cubic Br6GaSc in Fm-3m by MS2 -> formation energy -1.13 eV per atom
rhombohedral Al5As6In2P in R3m by SCAN+rVV10 (remark: doubtful: it includes the strain energy of another functional's geometry) -> formation energy -0.49 eV per atom
rhombohedral CsLaSTe in R3m, -1.2% (0001) biaxial strain by HSE06 hybrid DFT -> calculated minimum direct band gap 2.734 eV, elastic strain energy 2.359 meV per atom, mean biaxial stress (tension positive) -0.792 GPa
monoclinic Ag2CdPbS3Te in Cm by PET-OMat-S (machine-learned potential) -> formation energy -0.21 eV per atom
monoclinic C3GeSi2 in Cm, +1.6% (100) biaxial strain by GFN1-xTB (tight binding) -> electron band mass 0.76 m_0
tetragonal ordered ScTe0.5S0.5 in P4/mmm by DFT-LDA -> θ_D from elastic constants 348.9 K
TiPt2Se3Te3 in P31m by rev-vdW-DF2 -> volume 24.0 Å^3/atom
monoclinic AgIr3Pt2 in Cm by r2SCAN meta-GGA (remark: doubtful: it includes the strain energy of another functional's geometry) -> formation energy 0.15 eV per atom
Hf2ZrTiN4 in C2/m, +3% biaxial strain in the (100) plane by PET-MAD-S 1.6 (machine-learned potential) -> volume 11.7 Å^3/atom
rhombohedral Ag6AsPS6 in R3, pressure: 1.5 GPa by r²SCAN+D3(BJ) -> electron band mass 0.49 m_0
cubic MoNiW2 in Fm-3m, cell parameters taken from Ti2MoNi by r2SCAN meta-GGA -> mean NN distance 2.655 Å, average W-site bond length (8 nearest neighbors) 2.655 Å
tetragonal CMgZn in P4222 by r2SCAN meta-GGA -> volume 12.2 Å^3/atom
tetragonal AgPtRu6 in P4/mmm by GGA-PBEsol -> DOS near E_F (about ±0.2 eV) 1.250 states/eV per atom, G_VRH 162.8 GPa, isotropic Young's modulus in the Voigt–Reuss–Hill (VRH) scheme 413.3 GPa, elastic modulus C11 467.7 GPa, elastic modulus C12 221.0 GPa, elastic modulus C13 213.1 GPa
monoclinic AgAuCoPtSn4 in Cm by PET-OMat-S (machine-learned potential) -> formation energy -0.19 eV per atom
Rb2PdH6 in Fm-3m by LDA+SOC (remark: without LO-TO splitting) -> highest optical phonon frequency at Γ 1973 cm-1
tetragonal Ba2O5P2 in P4/mmm, cell parameters taken from Ba2V2O5 by SCAN -> DOS near E_F (about ±0.2 eV) 0.094 states/eV per atom